Computed values

* the gas-phase dissociative ionization e⁻ + ZnEt(NEtMe) → ZnEt⁺ + NEtMe + 2 e⁻: r2SCAN-D4//ωB97X-D3(BJ) (remark: not checked against measurements) thermodynamic energy threshold E_thr at 0 K 9.84 eV
* CH3C(CH2)N adsorbed on the Al-terminated Al3Ta(110) surface: RPBE//rev-vdW-DF2 (remark: the same calculation in rev-vdW-DF2 missed its lab check) formation energy referenced to gas-phase CH4, NH3 and H2 3.51 eV
* adsorbate-free Cu (111) facet, O atom (in MoO2; bonded to Mo, and to Cu of the surface) of the adsorbed product of the step MoO2Cl* → MoO2* + Cl* (earlier: MoO2Cl2 dissociates at its bond to Cl), surface coverage 1.14 nm⁻²: r2SCAN on r2SCAN+rVV10 geometries (remark: the product may have lower forms) Bader atomic charge q(O) in the electronic ground state -0.93 e, O Bader charge (core-hole state, incl. hole charge) -0.67 e, change in adsorbate Bader electron population from the ground state to the core-hole state (overestimates electron transfer) 0.88
* pristine α-Al2O3(0001), reaction Al* + TaF5(g) → [1 Ta in Al's place, with 2 F adsorbed]* + AlF3(g) at a top Al atom (originally bonded to 3 O), 1.37 nm^2 surface supercell: ωB97M-V//r2SCAN+rVV10 (remark: not checked against measurements) conversion reaction energy -1.64 eV
* amorphous ternary oxide containing indium and gallium in a mole ratio of 1 to 2, Ga atom (neighbours O at 1.77, 1.78 and 1.82 Å; nearest metal Ga at 3.20 Å; 2.11 Å from the defect) at an O vacancy (charge +2; the missing O was bonded to 2 In and 1 Ga; nearest metals Ga at 2.1 Å, In at 2.4 Å, In at 2.7 Å, Ga at 3.0 Å and Ga at 3.4 Å): DFT (r2SCAN) (remark: such values missed their lab check; a learned potential made the glass) C_Q (e²qQ/h) of ⁷¹Ga 61.1 MHz, quadrupolar asymmetry 0.09
* amorphous ternary oxide containing indium and zinc in a mole ratio of 1 to 5, O atom (of a hydroxyl; neighbours Zn at 2.00 Å (which has 3 O), Zn at 2.03 Å (4 O), Zn at 2.08 Å (5 O); H at 1.008 Å; 1.01 Å from the defect) at interstitial H (charge -1; as a hydroxyl; nearest metals Zn at 2.3 Å, Zn at 2.3 Å, Zn at 2.6 Å, Zn at 2.7 Å and Zn at 2.9 Å): HSE06 ΔSCF on r2SCAN geometries (remark: a learned potential made the glass; it may ionize in a larger cell; metals trap two of the electrons, and in HSE06 such forms are almost never as stable as charge +1; without the cell's charged background, about 0.2 eV higher per unit of positive charge) ΔBE(O 1s) relative to the O mean in the defect-free film 0.58 eV
* 2×1-reconstructed Si(001), otherwise H-terminated, reaction GeCl2(g) → GeCl2* (addition to dangling bonds; the Ge atom bridges the two sites) at the two atoms of one dimer (bare Ge and bare Ge), periodic surface cell, 2.36 nm²: HSE06-D3(BJ)//r2SCAN+rVV10 with a ωB97M-V cluster correction (remark: not checked against measurements; one of the step's bonds has already formed) energy of adsorption before reaction, with negative values for bound states -1.19 eV
* amorphous InGaZnO4 (cooled at 3 K/ps), Ga atom (bonded to 4 O; 3.08 Å from the defect) at interstitial H (charge -1; as H on metal; nearest metals Zn at 1.8 Å, In at 2.0 Å, Zn at 2.1 Å, Ga at 3.1 Å and Ga at 3.4 Å): DFT (r2SCAN) (remark: not checked against measurements; a learned potential made the glass; usually not the lowest form at this charge; includes a lasting rearrangement of the glass; without the cell's charged background, about 0.2 eV higher per unit of positive charge; with the core hole its sign may differ) initial-state Ga 1s core-level binding energy shift relative to the Ga average in the defect-free film 0.17 eV, initial-state Ga 1s core-level binding energy shift relative to the same atom in the defect-free structure 0.00 eV
* Pca2_1 ZrO2:(La,Al) with 6.25% La and 6.25% Al on the cation sublattice and 3.12% charge-compensating V_O on the O sublattice, stress-free cell, one SQS of composition Zr28La2Al2O62, uniform +P to -P reversal, polar ↔ spacer layers: DFT (r2SCAN) (remark: the same calculation in r2SCAN+rVV10 missed its lab check; the polar phase is strongly distorted; includes an atom's hop to another site; real films switch at far lower fields) intrinsic coercive field for forward switching, from the steepest slope of the energy path 11.5 MV/cm, intrinsic switching field from the maximum slope of the energy path, backward 10.2 MV/cm
* molybdenum (Mo) (space group No. 229), Sc at a substitutional site: PBEsol + defect scattering theory residual resistivity increase per at.% of defects, dilute limit 1.61 μΩ cm per at.%
* AlHF(ads) on Ir(111): r2SCAN+rVV10//rev-vdW-DF2 (remark: the same calculation in rev-vdW-DF2 missed its lab check; a bond is so stretched that an adsorbate may be little more than its pieces) formation energy using bulk aluminum and the gas-phase HF molecule as references -4.30 eV
* polar Pca2₁ phase of Hf0.5Zr0.5O2 with 6.25 cat.% Ge, cell relaxed to zero stress, single Hf15Zr15Ge2O64 SQS, all units switched together via the tetragonal structure: r2SCAN+rVV10 transition-state cell volume normalized per cation site 33.62 Å^3, theoretical band-gap energy (at the transition state) 4.5 eV
* amorphous Ta2O5 with 4.7 OH/nm², bis(acetylacetonato)dicarbonylruthenium adsorbed, simulation cell cross-section 1.27 nm²: r2SCAN+rVV10 (remark: not checked against measurements; crowded by its periodic images; one patch of a glass that a learned potential made; the slab has a lower form) non-dissociative adsorption energy (negative if bound) -1.73 eV
* dimolybdenum nitride (Mo2N) (space group No. 141), randomly distributed substitutional Si on Mo sites, mean over directions with stationary atoms, defect-to-lattice-site ratio 3.1:100, or 5% of the molybdenum positions: PBEsol + Kubo-Greenwood (remark: not checked against measurements; the perfect host distorts too; even the perfect host changes shape in PBEsol, so it may not keep this structure) ρ_res 78.0 μΩ cm, ratio of residual resistivity ρ0 to defect content 25 μΩ cm per % of sites
* Al(CH3CH(CH2)CH3)3* → Al(CH3CH(CH2)CH3)2* + CH3CH(CH2)CH3* on the Al/Ir-terminated IrAl(110) surface: optB88-vdW//rev-vdW-DF2 (remark: the same calculation in rev-vdW-DF2 missed its lab check; no saddle, as the path falls straight to the products; the top lies below the separated reactants or products) E_max(proposed path) − E(adsorbed reactant) -0.07 eV, energy of the highest point on the proposed path relative to the gas-phase reactant -1.97 eV
* amorphous oxide with a metal composition of In:Ga:Zn = 1:3:2, O atom (bonded to 2 Ga and 1 Zn; 2.58 Å from the defect) at an O vacancy (charge 0; the missing O was bonded to 2 In, 1 Ga and 1 Zn; nearest metals In at 1.8 Å, In at 1.9 Å, Ga at 2.2 Å, Zn at 2.5 Å and Ga at 3.6 Å): LAK on r2SCAN geometries (remark: such values missed their lab check; a learned potential made the glass; the sign means little, as η is near 1) NQCC C_Q for ¹⁷O -4.33 MHz
* intermediate in the aqueous cleavage of the Si-C bond of Si(OSiH3)3-CH3 (a cluster model of a low-k organosilicate) by water (helped by ethylenediamine), 3 further explicit waters, etchant at 1 mol/L, associative path; at this point: adduct: ωB97M-V/SMD//B3LYP-D4 Wiberg bond order (WBO) of the silicon–carbon bond to the leaving group 0.77, IAO charge on the central Si atom 1.74 e, q_IAO(leaving C) -0.91 e
* dissociative electron attachment to gas-phase CH3Cl yielding CH3⁻ + Cl: ωB97M-V//ωB97X-D3(BJ) (remark: not checked against measurements) thermodynamic energy threshold E_thr at 0 K 3.53 eV
* O-substituted wurtzite Al0.75Sc0.25N (anion-site fraction 6.25%) with compensating cation vacancies (cation-site fraction 2.08%), zero stress, one Al35Sc12N45O3 special quasirandom structure (SQS): DFT (PBEsol) piezoelectrically stiffened longitudinal sound velocity along the c axis 9.01 km s⁻¹
* bare Al(111), Hf atom (in C6H18HfN3; bonded to 3 N, and to 3 Al of the surface) of the adsorbed product of the step Hf(NMe2)4 → Hf(NMe2)3* + NMe2*, coverage 0.91 per nm²: RPBE ΔSCF on r2SCAN+rVV10 geometries (remark: its lab check passed, but had no case like this; its calibration, in a metal, may not carry over; the product may have lower forms; less sure for a transition metal in a compound) EB(Hf 4f7/2) (EF = 0, calibrated to one experimental line) 15.25 eV
* polar orthorhombic (Pca21) Hf0.5Zr0.5O2 with W on 6.25% of the cation sites and compensating vacancies on 3.12% of the cation sites, stress-free, one quasi-random Zr15Hf14W2O64 cell: DFT (LDA) (remark: not checked against measurements) B_VRH 209 GPa, arithmetic mean of the Voigt and Reuss shear moduli 106 GPa
* Ru(dmpd)2 adsorbed on Ru(10-15), dmpd: 2,4-dimethylpentadienyl: detailed balance with unit sticking on r2SCAN+rVV10//rev-vdW-DF2 (remark: the same calculation in rev-vdW-DF2 missed its lab check on binding energies; some starts fell apart, so it may be short-lived) log₁₀ of the desorption rate coefficient in s⁻¹ at 200 °C -40.4, log₁₀ of the desorption rate coefficient in s⁻¹ at 300 °C -30.2, log₁₀ of the desorption rate coefficient in s⁻¹ at 400 °C -23.1
* platinum dialuminide (PtAl2) (space group No. 225), V_Pt–N complex, vacancy creation plus N insertion beside 4 Al, NH3 dissociating to supply N and give off H2, removed Pt at the pure element's chemical potential: r2SCAN+rVV10 on rescaled r2SCAN geometries (remark: not checked against measurements) solution energy E_sol excluding zero-point energy 3.22 eV, E_sol incl. r2SCAN ZPE 2.77 eV
* Rh interstitial in a-Si3N4, charge state 0, averaged over the lowest-energy site in each cell: r2SCAN+rVV10 on r2SCAN geometries (remark: not checked against measurements; a learned potential made the glass; the guest binds to a flaw of the glass in some cells) heat of solution relative to bulk Rh 1.50 eV, solution energy relative to a free Rh atom -4.29 eV
* Ruddlesden-Popper phase Sr3Ti2O7, (001) film, +1% epitaxial strain, I4/mmm phase, ideal RP cell axes, a ≤ b: DFT (LDA) (remark: not checked against measurements; its symmetry isn't settled) length of lattice vector a 3.888 angstrom, b lattice parameter 3.888 angstrom, unit cell parameter c 19.903 angstrom, formula-unit volume 150.45 Å^3, mean interoctahedral B–X–B bond angle 178.4 °
* Al(CH3)3 adsorbed on Al/Ni-terminated NiAl(110) precovered with 5.3 CH3 per nm², 0.94 nm² cell: optB88-vdW//rev-vdW-DF2 (remark: the same calculation in rev-vdW-DF2 missed its lab check on clean surfaces) E_ads (negative if bound) -1.01 eV, change in adsorption energy relative to the clean surface (positive = weaker binding) -0.08 eV
* wolfram (W) (space group No. 223), vacancy-trapped oxygen, the lowest of the inequivalent W sites, vacancies in equilibrium, under 1 bar of O2, if no compound forms: RPBE on rescaled r2SCAN geometries (remark: not checked against measurements) log₁₀ solubility of O (O/host atomic ratio) at 100 °C -30.6, log₁₀ solubility of O (O/host atomic ratio) at 400 °C -18.8, log₁₀ solubility of O (O/host atomic ratio) at 800 °C -13.2
* polar o-phase (Pca21) Hf0.5Zr0.5O2 (100) film with 6 layers of metal ions and vacuum on both sides, polar axis: c, ordering: alternate Hf and Zr planes, adsorbate loading per face: 2 NH3 per 26 Å²: HSE06 on r2SCAN+rVV10 geometries (remark: not checked against measurements; sensitive to the arrangement of H; the k-mesh can miss a band edge) surface ionization energy at the positive end of the polarization 4.20 eV, IE of the P⁻ face 4.92 eV
* amorphous ternary oxide containing gallium and zinc in a mole ratio of 2 to 1, O atom (bonded to 2 Ga and 1 Zn; 2.46 Å from the defect) at interstitial H (charge -1; as H on metal; nearest metals Ga at 1.7 Å, Ga at 1.8 Å, Ga at 3.2 Å, Ga at 3.3 Å and Ga at 3.6 Å): DFT (r2SCAN) (remark: not checked against measurements; a learned potential made the glass; usually not the lowest form at this charge; includes a lasting rearrangement of the glass; without the cell's charged background, about 0.2 eV higher per unit of positive charge; with the core hole its sign may differ) initial-state O 1s core-level binding energy shift relative to the O average in the defect-free film -0.31 eV, initial-state O 1s core-level binding energy shift relative to the same atom in the defect-free structure -0.55 eV
* hydrogen-covered 4H-SiC(11-20), reaction SiHCl(g) + H* → SiH2Cl* (insertion in a surface bond) at a surface Si atom, periodic surface cell, 1.07 nm²: transition-state theory on r2SCAN+rVV10 (remark: not checked against measurements) log₁₀ of the rate of crossing the barrier from the gas, per free site, in s⁻¹, at p = 1 Torr and T = 1100 °C 3.2, log₁₀ of the rate of crossing the barrier from the gas, per free site, in s⁻¹, at p = 1 Torr and T = 1350 °C 3.1, log₁₀ of the rate of crossing the barrier from the gas, per free site, in s⁻¹, at p = 1 Torr and T = 1600 °C 3.0, common logarithm of the rate constant in s⁻¹ for the adsorbed reactant to cross the barrier at 1100 °C 11.3, common logarithm of the rate constant in s⁻¹ for the adsorbed reactant to cross the barrier at 1350 °C 11.5, common logarithm of the rate constant in s⁻¹ for the adsorbed reactant to cross the barrier at 1600 °C 11.6
* gaseous RhF2(NH2), name: amidodifluororhodium: r2SCAN-D4//ωB97X-D3(BJ) (remark: not checked against measurements; a ground state's spin is unsure) vertical IE 9.61 eV, IP_ad 9.39 eV, EA_vert 1.87 eV, EA_adiab 2.36 eV
* amorphous oxide with a metal composition of In:Ga:Zn = 2:1:2, O atom (bonded to 1 In, 1 Ga and 1 Zn; to 1 In, 1 Ga and 2 Zn without the defect; 2.83 Å from the defect) at an O vacancy holding one H (charge +1; as H on metal; the missing O was bonded to 1 In, 1 Ga and 1 Zn; nearest metals Ga at 1.6 Å, Zn at 2.0 Å, In at 2.4 Å, Zn at 3.5 Å and Zn at 3.7 Å): DFT (r2SCAN) (remark: not checked against measurements; a learned potential made the glass; without the cell's charged background, about 0.2 eV higher per unit of positive charge; with the core hole its sign may differ) initial-state O 1s core-level binding energy shift relative to the O average in the defect-free film 0.26 eV, initial-state O 1s core-level binding energy shift relative to the same atom in the defect-free structure 0.11 eV